First-principles data

Q: What does DFT-PBEsol give for ErFeGa5 [P4/mmm]?
A: The ΔE_f is -0.44 eV atom⁻¹.